Computed values

Q: What does DFT-PBEsol give for layered hexagonal Zn0.67Mg0.33O (flatness imposed) with an S content of 4.17% on the anion sublattice (stress-free, one quasi-random Zn32Mg16O46S2 cell) (remark: not checked against measurements)?
A: The energy relative to the wurtzite phase is 77.6 meV per formula unit.

Q: What does r²SCAN ΔSCF on HSE06 geometries give for an Al atom (bonded to 3 O at 1.71 to 1.78 Å and 1 N at 1.89 Å; bonded to the added N; 0.5 Å into the amorphous Al2O3 from the interface) at an O vacancy with added N (charge +1; 0.1 Å into the amorphous In3GaZn2O8 from the interface) in a stack of amorphous Al2O3 on amorphous In3GaZn2O8 (remark: atoms' shifts narrowly missed their lab check; one small model of the interface; the frozen core made Al's shifts 12% off in test molecules)?
A: The core-level Al 2p binding-energy shift (relative to the same atom without the defect) is 0.56 eV.

Task: estimate the ωB97M-V/SMD//B3LYP-D4 result for the first transition state in the aqueous oxidation of the Si-Si bond of SiF2-Si on an edge of a ten-atom cage cut from silicon and capped with H, as on a (100) face (a cluster model of silicon) by H2SO5 (3 further explicit waters, etchant at 1 mol/L, its parts already together, multistep oxidation; at this point: Si-O forms and H transfer).
Answer: Si-Si Wiberg bond order (bond to the leaving group) 0.91, intrinsic atomic orbital charge on the central Si 1.16 e, intrinsic atomic orbital charge on the leaving Si -0.02 e and Si-O Wiberg bond order (forming bond) 0.36

Task: estimate the transition-state theory on PBEsol with r²SCAN+rVV10's prefactor result for isolated Co_ad on Ir(111) with a 1/4 ML C adlayer (remark: not checked against measurements; the added element's arrangement is assumed).
Answer: rate per path of hopping in the easiest direction (25 °C) 2e-18 s⁻¹, rate per path of hopping in the easiest direction (100 °C) 3e-12 s⁻¹, rate per path of hopping in the easiest direction (250 °C) 3.3e-05 s⁻¹ and rate per path of hopping in the easiest direction (400 °C) 0.26 s⁻¹

Q: What does DD-PBE0 on HSE06 geometries give for aluminum substituting for yttrium neighboring an oxygen vacancy defect in bixbyite Y2O3 (charge +1, spin 1/2, on the Y site with 6 O at a mean 2.28 Å, about C1 symmetry, nucleus: Y with 5 O at 2.20 to 2.34 Å, 4.1 Å from the atom with the most spin) (remark: hardly checked against measurements for such a metal; the orbital term is left out, and may be large; the isotropic part lacks core polarization)?
A: The isotropic ⁸⁹Y hyperfine coupling a is -72.6 MHz and the axial ⁸⁹Y hyperfine coupling b (A∥ = a + 2b) is -5.06 MHz.

Task: estimate the r²SCAN+rVV10 result for Bi5 cluster on Pt(111) (lowest heaped or upright form) (remark: the program warned about an electronic state).
Answer: shortest Bi-Bi distance within the cluster 3.16 Å, shortest distance to a surface Pt atom 2.67 Å, net Bader charge on the cluster 2.29 e, net Hirshfeld spin moment on the cluster 0.0 μB and adhesion energy against the free cluster frozen in this shape (positive if bound) 11.71 eV

Q: What does transition-state theory on r²SCAN+rVV10 with PBEsol's prefactor give for a single Sn adatom at a square-microfacet (A-type) step on the Ti(0001) surface (remark: this method missed its lab check on barriers)?
A: The rate per path of hopping along the step's foot (25 °C) is 1.3e+08 s⁻¹, the rate per path of hopping along the step's foot (100 °C) is 8.6e+08 s⁻¹, the rate per path of hopping along the step's foot (250 °C) is 7.5e+09 s⁻¹ and the rate per path of hopping along the step's foot (400 °C) is 2.5e+10 s⁻¹.

Task: estimate the rev-vdW-DF2 result for the reaction CH3OH* → CH3* + OH* on Ru(0001) precovered with 1.3 cod per nm² (1.59 nm² cell, cod: 1,5-cyclooctadiene).
Answer: C-O distance in the transition state (breaking bond) 2.20 Å, magnitude of the transition state's imaginary frequency (rigid slab) 384 cm-1, net Bader charge on the adsorbate in the transition state -0.40 e and zero-point correction to the forward barrier -0.17 eV

Task: estimate the ωB97M-V/C-PCM//B3LYP-D4 result for the aqueous cleavage of the Ge-Si bond of Ge(OH)2-Si on an edge of a ten-atom cage cut from silicon and capped with H, as on a (100) face, with Si elsewhere (a cluster model of SiGe) by OH⁻ (3 further explicit waters, etchant at 1 mol/L, associative path) (remark: this method missed its lab check).
Answer: Gibbs energy of the reactant complex relative to the separated reactants (25 °C) -1.3 kJ/mol, Gibbs energy of the first transition state relative to the separated reactants (Ge-O forms, 25 °C) 30.3 kJ/mol, Gibbs energy of the first intermediate relative to the separated reactants (adduct, 25 °C) 12.7 kJ/mol, Gibbs energy of the second intermediate relative to the separated reactants (with the bond broken and a new group on the center, 25 °C) 33.9 kJ/mol, Gibbs energy of the third transition state relative to the separated reactants (H transfer, 25 °C) 59.2 kJ/mol and Gibbs energy of the product complex relative to the separated reactants (25 °C) 4.9 kJ/mol

Task: estimate the harmonic transition-state theory on RPBE//rev-vdW-DF2 result for the surface step W(C6H6)* + O* → W* + cyclo[CH(O)CHCHCHCHCH]* on W(110) (remark: an adsorbate's ring lies on the surface, and has nearly left its metal; the barrier may be far too high, as the path may not begin at the reactant's lowest pose; only an estimate, as no saddle converged).
Answer: log10 of the forward rate constant in s⁻¹ (200 °C, per site at unit coverages) -14.2, log10 of the forward rate constant in s⁻¹ (300 °C, per site at unit coverages) -9.5 and log10 of the forward rate constant in s⁻¹ (400 °C, per site at unit coverages) -6.2

Q: What does r²SCAN+rVV10 give for the reaction O-H* + VCp2 → O-V(C5H5)* + CpH (first ligand exchange) on α-cristobalite SiO2(101) surface with a single-silanol density of 4.9 nm⁻² (1.63 nm² cell) (remark: a second program differs on some of this step's energies)?
A: The zero-point correction to the reaction energy (from the separated reactants to the separated products) is -0.05 eV.

Task: estimate the binary-encounter-Bethe (BEB) theory on G0W0 levels//ωB97X-D3(BJ) result for gaseous Zn(allyl)Cl (name: (allyl)chlorozinc) (remark: not checked against measurements).
Answer: total electron-impact ionization cross section at 70 eV 14.2 Å², total electron-impact ionization cross section at 100 eV 13.9 Å², total electron-impact ionization cross section at 200 eV 11.3 Å², total electron-impact ionization cross section at 500 eV 6.97 Å² and total electron-impact ionization cross section at 1000 eV 4.36 Å²

Q: What does DFT-r2SCAN give for a Ga atom (with a share of the trapped electrons; neighbours O at 1.92, 2.01 and 2.02 Å; nearest metal Zn at 2.70 Å; 1.53 Å from the defect) at an O vacancy holding one H (charge -1; as H on metal; the missing O was bonded to 1 Ga and 2 Zn; nearest metals Ga at 1.5 Å, Zn at 1.5 Å, Zn at 1.9 Å, Zn at 3.1 Å and Zn at 3.2 Å) in amorphous Ga-Zn oxide (Ga:Zn = 1:5) (remark: a learned potential made the glass; it may ionize in a larger cell; metals trap two of the electrons, and in HSE06 such forms are almost never as stable as charge +1)?
A: The gain of s electrons in the atom's sphere (relative to the same atom without the defect) is 0.18.

Q: What does DFT-HSE06 give for Se on N's site in wurtzite AlN in P63mc (charge 0, spin 1/2, about Cs symmetry, nucleus: N with 4 Al at 1.86 to 1.90 Å, 1.88 Å from the atom with the most spin, mean of 2 alike)?
A: The isotropic ¹⁴N hyperfine coupling a is 36.0 MHz, the axial ¹⁴N hyperfine coupling b (A∥ = a + 2b) is 2.20 MHz, the quadrupole coupling eQVzz/h of ¹⁴N is -0.59 MHz, the field-gradient asymmetry η is 0.06, the net spin on the atom (in its Voronoi cell) is 0.057 electrons and the net s spin on the atom (in its PAW sphere) is 0.011 electrons.

Task: estimate the LAK on r²SCAN geometries result for an O atom (neighbours Zn at 1.95 Å (which has 4 O), Zn at 1.95 Å (4 O), Zn at 1.98 Å (3 O), Zn at 2.03 Å (4 O); 2.63 Å from the defect) at an O vacancy (charge +1; the missing O was bonded to 4 Zn; nearest metals Zn at 1.8 Å, Zn at 2.1 Å, Zn at 3.1 Å, Zn at 3.2 Å and In at 3.4 Å) in amorphous In-Ga-Zn oxide (In:Ga:Zn = 1:1:4) (remark: a learned potential made the glass; it may ionize in a larger cell; this form is never the stable one in HSE06).
Answer: net s spin on the atom (in its PAW sphere) 0.009 electrons and net p spin on the atom (in its PAW sphere) 0.057 electrons

Task: estimate the r²SCAN molecular dynamics result for the recoil ejection of Cu from the surface of initially bare Cu(111), then modified (added F: 9.1 per nm²) (kick along the outward normal to the Cu atom, which has 9 Cu-Cu and 2 Cu-F bonds to the surface and lies 1.33 Å below the highest atom, 0.66 nm² cell at 0 K) (remark: this method missed its lab check on differences between elements' cohesive energies; may be off, as the trajectory didn't conserve energy well; it probably has to squeeze past another atom).
Answer: threshold recoil energy 5.82 eV and ratio of the threshold recoil energy to the frozen-atom removal energy 1.26

Q: What does DFT-r2SCAN give for an In atom (bonded to 6 O; 3.81 Å from the defect) at interstitial H (charge +1; as a hydroxyl; nearest metals In at 2.4 Å, In at 2.6 Å, In at 2.7 Å, In at 2.8 Å and In at 3.1 Å) in non-crystalline In–Ga–Zn oxide with [In]:[Ga]:[Zn] = 10:1:1 (remark: such values missed their lab check, which had only other elements; a learned potential made the glass; the sign means little, as η is near 1)?
A: The quadrupole coupling C_Q of ¹¹⁵In is 212 MHz and the field-gradient asymmetry η is 0.90.

Q: What does binary-encounter-Bethe (BEB) theory on G0W0 levels//ωB97X-D3(BJ) give for gaseous NEtMe2 (name: ethyldimethylamine) (remark: not checked against measurements)?
A: The total electron-impact ionization cross section at 10 eV is 0.216 Å², the total electron-impact ionization cross section at 12 eV is 0.525 Å², the total electron-impact ionization cross section at 15 eV is 1.73 Å², the total electron-impact ionization cross section at 20 eV is 4.93 Å², the total electron-impact ionization cross section at 30 eV is 9.76 Å² and the total electron-impact ionization cross section at 50 eV is 13.7 Å².

Task: estimate the DD-r²SCAN result for carbon substituting for oxygen in rutile SnO2 (net spin 0 μB at charge +6 and 1 μB at charge +5) (remark: it has rearranged away from the named sites; the same atoms are lower as another defect; one charge is never the lowest (negative U); an unsure charge correction; from an extrapolated curve; such values missed their lab check).
Answer: relaxation energy (charge +5, from the geometry of charge +6) 0.82 eV and Huang Rhys factor (charge +5, from the geometry of charge +6) 29

Task: estimate the HSE06-D3//r²SCAN+rVV10 result for AlEt3 adsorbed on bare wurtzite ZnO(10-10) (coverage 0.75 per nm², intact) (remark: not checked against measurements; counts from the monomer, though the vapour can be largely dimers).
Answer: adsorption energy (negative if bound) -2.96 eV

Task: estimate the ωB97M-V//ωB97X-D3(BJ) result for the gas-phase ligand exchange Rh(hfac)(CO)2 + SiH2I2 → RhI(CO)2 + SiH2IOC(CF3)(CHC(CF3)(O)) (hfac: hexafluoroacetylacetonate).
Answer: Eckart tunneling factor at the highest transition state (100 °C) 1, Eckart tunneling factor at the highest transition state (200 °C) 1, Eckart tunneling factor at the highest transition state (300 °C) 1 and Eckart tunneling factor at the highest transition state (400 °C) 1

Task: estimate the HSE06 on r²SCAN geometries result for a Ga atom (bonded to 4 O and 1 H; to 4 O without the defect; 1.89 Å from the defect) at interstitial H (charge -1; as H on metal; nearest metals Ga at 1.7 Å, Ga at 1.9 Å, Ga at 2.8 Å, Ga at 3.2 Å and Ga at 3.3 Å) in amorphous Ga2O3 (remark: such values missed their lab check; a learned potential made the glass; usually not the lowest form at this charge).
Answer: quadrupole coupling C_Q of ⁷¹Ga 11.6 MHz

Task: estimate the DFT-r2SCAN result for InGaZnO4 (R3m) with La on 11.1% of the Zn sites (1.4×10²¹ cm⁻³) (crystal with Ga and Zn in separate layers, periodic array of neutral dopants, at the undoped r2SCAN lattice, no spin-orbit coupling) (remark: not checked against measurements).
Answer: Fermi level above the conduction band edge 1.297 eV

Q: What does r²SCAN-D4//ωB97X-D3(BJ) give for the gas-phase dissociative ionization e⁻ + NbF5(NMe3) → NbF5⁺ + NMe3 + 2 e⁻ (remark: not checked against measurements)?
A: The thermochemical threshold energy at 0 K is 14.45 eV.

Q: What does r²SCAN ΔSCF on HSE06 geometries give for an N atom (bonded to 3 Si at 1.70 to 1.92 Å; 2.7 Å from the defect's centre; 1.0 Å into the amorphous Si3N4 from the interface) at an O vacancy (charge -1; spin moment 1 μB; 0.4 Å into the amorphous SiO2 from the interface) in a stack of SiO2/Si3N4 (remark: atoms' shifts narrowly missed their lab check; one small model of the interface; the mean of any spin-split line; the carrier is trapped on other atoms nearby)?
A: The core-level N 1s binding-energy shift (relative to the mean line inside the amorphous Si3N4 without the defect) is -0.89 eV.

Q: What does DFT-r2SCAN give for an O atom (bonded to 1 In and 2 Ga; to 2 In and 2 Ga without the defect; 3.28 Å from the defect) at an O vacancy (charge 0; the missing O was bonded to 1 In, 1 Ga and 2 Zn; nearest metals Ga at 1.3 Å, Zn at 1.8 Å, Zn at 1.9 Å, In at 2.4 Å and In at 3.3 Å) in non-crystalline In–Ga–Zn oxide with [In]:[Ga]:[Zn] = 2:3:1 (remark: such values missed their lab check; a learned potential made the glass; the sign means little, as η is near 1)?
A: The quadrupole coupling C_Q of ¹⁷O is 3.52 MHz and the field-gradient asymmetry η is 0.95.

Task: estimate the HSE06 on r²SCAN geometries result for an O atom (bonded to 1 Ga and 3 Zn; 3.53 Å from the defect) at interstitial H (charge +1; as a hydroxyl; nearest metals Ga at 2.5 Å, In at 2.6 Å, In at 2.7 Å, Ga at 2.9 Å and Zn at 3.0 Å) in non-crystalline In–Ga–Zn oxide with [In]:[Ga]:[Zn] = 1:1:2 (remark: such values missed their lab check; a learned potential made the glass; the sign means little, as η is near 1).
Answer: quadrupole coupling C_Q of ¹⁷O -3.63 MHz

Task: estimate the RPBE result for Ni solute at the CSL-matched Mo(110)‖Ti(0001) interface (one solute atom per 1.05 nm², matched at 15:14 surface cells, rotated by 0.4°, Ti strained by 1.4% and -0.6%) (remark: the same calculation in r2SCAN missed its lab check; an idealized interface, with no sites tried inside the Ti; the partner has distorted; may depend strongly on the coverage; the host has moments that may be an artifact).
Answer: Rice-Wang change in the work of separation per solute atom (negative if embrittling) (solute on the Ti fracture surface) 0.67 eV

Q: What does DFT-r2SCAN give for an O atom (bonded to 2 Ga and 1 Zn at 1.81 to 2.08 Å) in a-Ga-Zn-O (cation ratio Ga:Zn = 2:1) (defect-free, quenched sample 3) (remark: such values missed their lab check; a learned potential made the glass)?
A: The quadrupole coupling C_Q of ¹⁷O is 3.28 MHz and the field-gradient asymmetry η is 0.72.

Q: What does HSE06 ΔSCF on r²SCAN+rVV10 geometries give for a C atom (in C9H21O3Ti; bonded to 3 H and C; one of 6 alike) of the adsorbed product of the step Ti(OiPr)4 → Ti(OiPr)3* + OiPr* on clean anatase TiO2(101) (coverage 0.86 per nm²) (remark: its lab check passed, but had no case like this; the product may have lower forms)?
A: The core-level C 1s binding energy (from the vacuum level of the adsorbate-free surface, calibrated to one measured line) is 290.35 eV.

Q: What does r²SCAN-D4/SMD//B3LYP-D4 give for the Si(SiH3)3–Cl + HF reaction in water (Si–Cl cleavage, cluster model of Si following a halogen etch) (1 further explicit water, etchant at 1 mol/L, associative path) (remark: this method missed its lab check; in ωB97M-V/SMD it lies below a neighboring minimum, so is no barrier from that side)?
A: The Gibbs energy of the first transition state relative to the separated reactants (Si-F forms and H transfer, 25 °C) is 42.0 kJ/mol.

Q: What does HSE06-D3//r²SCAN+rVV10 give for SiH3(NMe2) adsorbed on hydroxylated tetragonal SrTiO3(001), SrO-ended, with 3.3 OH that bridge two Sr and 3.3 lattice OH per nm² (coverage 0.83 per nm², intact) (remark: not checked against measurements; the real surface's reconstruction is left out; the surface is metastable, as it has a lower form; a bond of the surface opens)?
A: The adsorption energy (negative if bound) is -1.78 eV.